First-principles data

Crystal	Case	Theory	Remark	⁴⁷Ti Fermi contact term a_iso [MHz]	⁴⁷Ti anisotropic hyperfine coupling b (A∥ = a + 2b) [MHz]
anatase (titanium dioxide)	substitutional copper on the titanium site, charge 0, spin 3/2, about C2v symmetry, nucleus: Ti with 6 O at 1.88 to 1.98 Å, 3.75 Å from the atom with the most spin, mean of 2 alike	HSE06 hybrid DFT	hardly checked against measurements for such a metal; a lower, rearranged state exists	-1.37	-0.35